Calculated properties

PET-OMat-S (machine-learned potential) run on Sc3N2 (space group #164), +1.5% biaxial strain in the (0001) plane finished: lowest zone-center optical phonon frequency (negative if imaginary) = 140.0 cm⁻¹
PBEsol run on KMgRhCl6 (space group P312), on the lattice of RbMgRhCl6 finished: ε(0) = 6
PET-OMAD-S (machine-learned potential) run on ordered Mg0.5Hg0.5S0.25Se0.75 (space group #156) finished: volume = 27 Å3/atom
r2SCAN run on La3GeS2 (space group #164) finished: out-of-plane (c-axis) ρλ product = 23.77 10⁻¹⁶ Ω m²